DFT results

When the reaction PH3(g) → PH2* + H* (dissociative adsorption) at two neighbouring top atoms (bare Si and bare Si) on Si(111) surface with its remaining dangling bonds terminated by H (surface cell area 1.15 nm²) is calculated with RPBE//r²SCAN+rVV10 (remark: r2SCAN+rVV10 missed its lab check on barriers), the activation barrier (from the adsorbed state) is 0.11 eV, the transition-state energy (relative to the separated reactants) is -0.52 eV and the reverse barrier is 1.63 eV.

We ran r²SCAN+rVV10 on the reaction GaCl3(g) → GaCl2* + Cl* (dissociative adsorption; GaCl2 goes to the Ge atom and Cl to the Si atom) at the two atoms of one dimer (bare Si and bare Ge) on otherwise H-terminated Si(001)-(2×1) (surface cell area 2.36 nm²) (remark: this method missed its lab check on barriers; a lower path may exist; no saddle was found) and found that its activation barrier (from the start of the path) is 0.00 eV.

We ran optB88-vdW//r²SCAN+rVV10 on the reaction C2F3O2* + H2 → CF3COOH + H* at a full inhibitor layer of CF3COOH (bound by CF3COOH + NH2* → C2O2F3* + NH3; 3.4 per nm²) on amorphous Si3N4 film surface with NH2 and NH site densities of 4.3 and 4.3 nm⁻², respectively (1.16 nm² surface unit cell) (remark: r2SCAN+rVV10 missed its lab check on layers' densities and losses; its edge-sharing tetrahedra may be unusually reactive; one patch of a glass that a learned potential made; the slab has a lower form) and found that its activation barrier (from the adsorbed state) is 2.00 eV, its transition-state energy (relative to the separated reactants) is 1.85 eV, its reaction energy (from the separated reactants to the adsorbed products) is 0.22 eV, its reaction energy (from the separated reactants to the separated products) is 1.16 eV and its desorption energy of the gaseous product is 0.94 eV.

When the etch step (*CH2)(*O)2SiF + HF(g) → (*CH2)(*O)SiF2 + *OH (HF breaking the Si-O back bond; CH2 in place of one of the site's O neighbours) on α-cristobalite SiO2(101) with 4.9 single silanols per nm² (1.63 nm² cell) is calculated with RPBE//r²SCAN+rVV10 (remark: r2SCAN+rVV10 missed its lab check on barriers), the activation barrier (from the adsorbed state) is 1.68 eV, the transition-state energy (relative to the separated reactants) is 1.26 eV and the reverse barrier is 0.80 eV.

We ran r²SCAN+rVV10 on the reaction O-H* + (O)2HfCl2* → (O)3HfCl* + HCl (later ligand exchange; following O-H* + HfCl4 → O-HfCl3* + HCl and then O-H* + O-HfCl3* → (O)2HfCl2* + HCl; the grafted Hf is bonded to two O and two OH of the surface) on hydroxylated α-Al2O3(0001) with 15.3 bridging OH/nm² (surface cell area 1.37 nm²) (remark: this method missed its lab check on barriers; no saddle was found) and found that its activation barrier is 1.30 eV and its overall barrier (largest rise from any state to a later one, desorption included) is 1.30 eV.